{"compound": "Cs4PdNiSb4", "space_group": "#12", "method": "DFT-PBEsol", "effective mass of electrons [m0]": 0.33}
{"compound": "Nb3N5", "space_group": "#63", "method": "DFT-PBEsol", "effective mass of electrons [m0]": 0.36}
{"compound": "CoGa2O4", "space_group": "Fd-3m", "method": "vdW-DF-cx", "effective mass of electrons [m0]": 1.92}
{"compound": "MgS (magnesium sulphide)", "space_group": "#186", "method": "DFT-PBE", "effective mass of electrons [m0]": 0.26}
{"compound": "wurtzite magnesia", "space_group": "#186", "method": "DFT-PBEsol", "effective mass of electrons [m0]": 0.34}
{"compound": "InAl2N3", "space_group": "#36", "system": "+1.5% uniaxial strain along [001], other dimensions held", "method": "r2SCAN+rVV10", "effective mass of electrons [m0]": 0.25}
{"compound": "Pb2SbNbO6", "space_group": "#38", "system": "+2.4% biaxial strain in the (001) plane, other dimensions held", "method": "DFT (r2SCAN)", "remark": "doubtful", "effective mass of electrons [m0]": 0.64}
{"compound": "HfZrO4 (HZO)", "space_group": "#7", "method": "WC", "effective mass of electrons [m0]": 1.91}
{"compound": "Sr3HfTiO7", "space_group": "#107", "system": "-1% biaxial strain in the (110) plane", "method": "DFT-PBEsol", "effective mass of electrons [m0]": 0.65}
{"compound": "InTe", "system": "sheet, +2% biaxial strain in its plane", "method": "DFT (LDA)", "effective mass of electrons [m0]": 0.13}
{"compound": "HfWO5", "space_group": "#26", "method": "WC", "effective mass of electrons [m0]": 1.64}
{"compound": "Se (selenium)", "space_group": "#152", "method": "DFT-PBE", "remark": "doubtful: it relaxed to a cell whose proportions differ from the given one's by over 8%", "effective mass of electrons [m0]": 0.25}
{"compound": "As2SeS2", "system": "sheet, -2% biaxial strain in its plane", "method": "DFT-PBE", "effective mass of electrons [m0]": 1.15}
{"compound": "Pb2TiSnO6", "space_group": "P4mm", "method": "WC", "effective mass of electrons [m0]": 0.77}
{"compound": "Pb3Ti2SnO9", "space_group": "#99", "method": "DFT (r2SCAN)", "effective mass of electrons [m0]": 0.84}
{"compound": "alpha-lithium metaborate", "system": "-2.25% uniaxial strain along [001]", "method": "revTPSS", "effective mass of electrons [m0]": 0.61}
{"compound": "Pb3F5Br", "space_group": "Cmc21", "system": "at 4.5 GPa", "method": "SCAN", "remark": "doubtful", "effective mass of electrons [m0]": 0.93}
{"compound": "Tl2Te5", "space_group": "#87", "method": "DFT-PBE", "remark": "doubtful", "effective mass of electrons [m0]": 0.14}
{"compound": "InS", "system": "sheet, -1.2% uniaxial strain along a shortest lattice vector", "method": "DFT (r2SCAN)", "effective mass of electrons [m0]": 0.26}
{"compound": "Na4ZrCO6", "space_group": "C2", "system": "-1.5% biaxial strain in the (010) plane", "method": "DFT-PBE", "effective mass of electrons [m0]": 0.59}
{"compound": "Ba2OTe", "space_group": "R-3m", "method": "DFT-PBE", "effective mass of electrons [m0]": 0.42}
{"compound": "TlMnF3 (thallium manganese fluoride)", "space_group": "#221", "system": "+2.25% uniaxial strain along [001], other dimensions held", "method": "DFT-PBE", "remark": "doubtful", "effective mass of electrons [m0]": 0.51}
{"compound": "MgGe2ZrO5", "space_group": "#156", "system": "+1.5% biaxial strain in the (0001) plane, other dimensions held", "method": "rVV10", "effective mass of electrons [m0]": 0.85}
{"compound": "Sc3GaN4", "space_group": "#166", "method": "DFT (r2SCAN)", "effective mass of electrons [m0]": 0.37}
{"compound": "Mg2SSe", "space_group": "#166", "system": "+2.4% biaxial strain in the (11-20) plane", "method": "DFT-PBE", "remark": "doubtful", "effective mass of electrons [m0]": 0.31}
{"compound": "ScInGa2O6", "space_group": "#146", "method": "DFT (LDA)", "effective mass of electrons [m0]": 0.30}
{"compound": "Sc2CaS4", "space_group": "#227", "method": "DFT-PBEsol", "effective mass of electrons [m0]": 0.61}
{"compound": "ZnSiSe3", "space_group": "Cm", "method": "rVV10", "remark": "doubtful", "effective mass of electrons [m0]": 0.35}
{"compound": "CdSn2ZnO4", "space_group": "#99", "system": "on the lattice of MgSn2ZnO4", "method": "AM05", "effective mass of electrons [m0]": 0.36}
{"compound": "Ca2In2O5", "space_group": "#46", "system": "+1% biaxial strain in the (001) plane, other dimensions held", "method": "DFT-PBE", "effective mass of electrons [m0]": 0.32}
{"compound": "SnGeC2", "space_group": "#8", "system": "+0.5% biaxial strain in the (001) plane", "method": "DFT (r2SCAN)", "effective mass of electrons [m0]": 0.18}
{"compound": "ferroelectric LN", "system": "+4.5% shear strain between [1-100] and [0001]", "method": "DFT-PBE", "effective mass of electrons [m0]": 1.19}